Task: estimate the DFT (PBEsol) result for a (100)-oriented InAl₂NP₂ surface [I4̄m2] (slab thickness = 3.7 Å).
Answer: conduction band minimum below the vacuum level 3.86 eV

Q: What does WC give for RhRu₆ [C2/m]?
A: The N(E) within ~0.4 eV of EF is 1.075 states/eV per atom.